{"compound": "MgAs2 (magnesium arsenide)", "space_group": "I4122", "system": "temperature: 300", "method": "r²SCAN", "lattice thermal conductivity along the most conductive direction at 300 K (BTE, r2SCAN) [W/m-K]": 9.39, "isotope-pure κ_ph at T = 300 K, averaged over directions (BTE, r2SCAN) [W/m-K]": 7.41, "four-phonon scattering fraction for heat-carrying modes at 300 K from the Boltzmann transport equation with r2SCAN [%]": 8.0, "phonon mean free path at which the normalized cumulative κ_L reaches 0.5 (BTE with r2SCAN, T = 300 K) [nm]": 70.6, "r2SCAN phonon thermal conductivity in the a direction at 300 K from Boltzmann transport theory [W/m-K]": 6.31, "phonon thermal conductivity along b at 300 K from r²SCAN Boltzmann transport calculations [W/m-K]": 6.31}
{"compound": "NaVO3", "space_group": "R3c", "method": "r²SCAN", "mass density [g/cm³]": 3.78, "E_hull (compound itself excluded from the hull) [meV/atom]": 64, "cohesive energy (E_coh) [eV per atom]": 5.29, "measured": "NaVO3 (β, metamunirite, Pnma): density 2.877 g/cm³ (synthetic, specific gravity)"}